Computed values

unmodified nickel (111), ordered monolayer of the thiol C6HF5S (R-SH → RS* + ½ H2, R = pentafluorophenyl); optB88-vdW on rev-vdW-DF2 geometries (remark: not checked against measurements; a small difference, which magnifies errors); differential reaction energy per molecule from 3.21 to 3.85 molecules/nm² (negative = favorable) -1.5 eV
unmodified GaN (10-10) surface, ordered monolayer of the amine C10H6F17N (R-NH2 → RNH2*, R = 1H,1H,2H,2H-perfluorodecyl); BEEF-vdW on rev-vdW-DF2 geometries (remark: not checked against measurements; a small difference, which magnifies errors; at one density or more, protons moved, so the layer isn't quite the equation's product); differential reaction energy per molecule from 2.03 to 2.43 molecules/nm² (negative = favorable) -3.0 eV; differential reaction energy per molecule from 2.43 to 3.04 molecules/nm² (negative = favorable) -2.5 eV